Computed values

At the DFT-PBE level, ErOBr (P4/nmm) shows a ρ_calc of 6.35 g/cc and a decomposition energy (negative if stable) of -59 meV per atom.
At the DFT-r2SCAN level, NaLiTe (P6_3/mmc) (nonmagnetic calculation) shows a K_0 of 23 GPa.
At the DD-r2SCANH with spin-orbit coupling level, La2LuAlO6 (C2/m) shows a DD-r²SCANH direct–fundamental gap difference E_g,dir − E_g of 0.18 eV.
At the DFT-r2SCAN level, K2MnIrO6 (R3) shows a maximum local magnetic moment of 2.42 μB and a spontaneous magnetization of 0.00 T.
According to DFT-r2SCAN, LuZrNi2 (Amm2) has a K_0 of 116 GPa.
At the DFT-r2SCAN level, TcP2O7 (C2/c) shows a net magnetization of 0.0 μB per atom.
According to r2SCAN+rVV10, CoFe3O6 (R3) has a theoretical band gap of 0.8 eV.
At the rev-vdW-DF2 level, CsTl4I5 (P4/mmm) (remark: the crystal is unstable) shows an energy required to liberate iodine as a solid of 1.25 eV per I atom.